lead ferrotantalate (Pb₂FeTaO₆) [I4/m], (100) facet, 8.4-Å-thick slab by DFT-PBEsol (remark: not the ground state) => net magnetic moment μ 0.5 μB per atom
Fe₆MnGe₆(10-11) [P6/mmm], 11.3-Å-thick slab by DFT-r2SCAN => net magnetic moment μ 1.4 μB per atom
PtNiO₃(11-20) [R-3], 7.7-Å-thick slab by DFT-PBEsol (remark: not the ground state) => net magnetic moment μ 0.3 μB per atom
Fe2Co3, (0001) film, about 10 Å thick ({111} on the underlying cubic axes), with Ni for the outermost Fe by DFT-r2SCAN => net magnetic moment μ 1.4 μB per atom
NiPd₂ [Immm] by DFT-PBEsol => net magnetic moment μ 0.5 μB per atom
Ni₅Ir(010) [Cm], 3.8-Å-thick slab by DFT-PBEsol => net magnetic moment μ 0.7 μB per atom
AlMn₃Nb₂ [P6₃/mmc] by DFT-r2SCAN => net magnetic moment μ 0.8 μB per atom
Ni₅Pt(101) [P4/mmm], 12.5-Å-thick slab by DFT-PBEsol => net magnetic moment μ 0.6 μB per atom
Ni₅Pd₂Co₂ [C2/m] by DFT-PBEsol => net magnetic moment μ 0.8 μB per atom
FeB [Cmcm], (100) surface, 8.5 Å film by DFT (LDA) => net magnetic moment μ 0.7 μB per atom
CoFe₄Zr₅(110) [P4/mmm], 6.6-Å-thick slab by r2SCAN+rVV10 => net magnetic moment μ 0.5 μB per atom
CrFrSe₂(11-20) [R-3m], 7.7-Å-thick slab by DFT-r2SCAN => net magnetic moment μ 0.8 μB per atom
MnWTa₂(110) [Fm-3m], 6.6-Å-thick slab by PBEsol+SOC (remark: doubtful) => net magnetic moment μ 0.3 μB per atom
VHfS₂Se₂ [Cm] by rVV10 => net magnetic moment μ 0.2 μB per atom
CuAuNi₂(110) [P4mm], 5.7-Å-thick slab by HSEsol => net magnetic moment μ 0.5 μB per atom
Ga₈Ag₃CuV₂Zr₂ [Fmm2] by DFT-HSE06 => net magnetic moment μ 0.3 μB per atom
TlFe₂Se₂(100) [I4/mmm], 3.6-Å-thick slab by TM => net magnetic moment μ 1.1 μB per atom
GaPt₃Fe(010) [C2/c], 14.5-Å-thick slab by DFT-HSE06 => net magnetic moment μ 0.8 μB per atom
Al₄AgNi₃(11-20) [R3m], 4.1-Å-thick slab by DFT-PBEsol (remark: doubtful: the cells may differ in a second way, such as a distortion that only some of them made, so their differences needn't come from the stated change) => net magnetic moment μ 0.2 μB per atom
Fe2Ge, (10-10) film, about 11 Å thick, with Ni for the outermost Fe by HSE12s => net magnetic moment μ 1.7 μB per atom
IrBa₃O₇(100) [P4/mbm], 3.9-Å-thick slab by DFT-r2SCAN (remark: doubtful) => net magnetic moment μ 0.1 μB per atom
PtCoFe(100) [Imm2], 5.3-Å-thick slab by DFT-r2SCAN => net magnetic moment μ 1.8 μB per atom
CrCuBaTe₃(010) [P2₁/m], 10.5-Å-thick slab by MS1 => net magnetic moment μ 0.5 μB per atom
CuCrTi₃Te₈ [R3m] by DFT-r2SCAN => net magnetic moment μ 0.2 μB per atom
NiCo₂Y₃(110) [P4/mmm], 9.4-Å-thick slab by HSE12s => net magnetic moment μ 0.6 μB per atom
Cu₂FeMnTe₄ [P-42m] by AM05 (remark: not the ground state) => net magnetic moment μ 0.7 μB per atom
V₂PdTe₆ [C2/m], sheet, 2-layer by DFT (LDA) => net magnetic moment μ 0.2 μB per atom
Rh₃MnZr₄(110) [P4/mmm], 6.8-Å-thick slab by DFT-PBEsol => net magnetic moment μ 0.2 μB per atom
VTeSe4 [C2/m], sheet, 2 layers by HSE06+D3(BJ) => net magnetic moment μ 0.2 μB per atom
CoNi2Cu [I4/mmm] by DFT-PBEsol => net magnetic moment μ 0.7 μB per atom
Cd₂Au₆Mn [C2/m] by DFT-r2SCAN (remark: not the ground state) => net magnetic moment μ 0.5 μB per atom
Cu₃GeO₄, (010) film, ~11 Å thick, indexed on the ordered crystal's axes, outermost O replaced by Se by DFT-HSE06 => net magnetic moment μ 0.1 μB per atom